Formula & Symmetry & System & Functional & Result \\
\hline
LiAg3I4 & P-43m & - & HSE06 hybrid DFT & calculated least direct gap 3.09 eV \\
La$_2$Fe$_5$Ni$_{12}$ & C2/m, No. 12 & - & r2SCAN meta-GGA & volume 13.2 Å³ per atom \\
LiRuP$_3$ & P6$_3$/mmc, No. 194 & - & HSE06 hybrid DFT & calculated least direct gap 0.85 eV \\
Na$_4$SrSI$_4$ & I4/mmm, No. 139 & - & r2SCAN meta-GGA & energy of formation -1.63 eV per atom \\
NbSiSb & P4/nmm, No. 129 & - & r²SCAN+rVV10 & net moment 0.00 μB per atom \\
BaCa$_2$MgSi$_2$O$_8$ & P-3, No. 147 & - & HSE06 hybrid DFT & net moment 0.00 μB per atom \\
CeMo$_2$Si$_2$C & P4/mmm, No. 123 & - & r2SCAN meta-GGA & density 6.97 g/cm³; cohesive energy 5.90 eV/atom; states at Fermi level 0.48 per eV per atom \\
LiAgS & F-43m, No. 216 & - & r²SCAN+rVV10 & energy of formation -0.76 eV per atom \\
Li$_2$MgGe & Pmmn, No. 59 & - & r2SCAN meta-GGA & net moment 0.00 μB per atom \\
KNaGe$_2$H$_6$ & Cm, No. 8 & - & r2SCAN meta-GGA & density 2.20 g/cm³; cohesive energy 2.50 eV/atom \\
Na2ThF6 & P321 & - & PBE0 & volume 13.4 Å³ per atom \\
Ra2YBiO6 & Fm-3m & - & r²SCAN+rVV10 & energy to give off O2 4.85 eV per molecule; mass that the first step gives off as O2 1.9 % \\
GaRuO$_4$ & P2$_1$/c, No. 14 & - & HSE06 hybrid DFT & energy of formation -1.30 eV per atom \\
lithium cyanate (LiOCN) & Cm, No. 8 & - & r²SCAN+rVV10 & shear modulus 18.5 GPa; Young's modulus 48.3 GPa \\
mercury(II) bromide iodide (HgIBr) & P2$_1$2$_1$2$_1$, No. 19 & - & r²SCAN+rVV10 & net moment 0.00 μB per atom \\
K$_2$Pd$_3$Se$_4$ & Fddd, No. 70 & no spin & r²SCAN+rVV10 & density 5.30 g/cm³; cohesive energy 3.67 eV/atom \\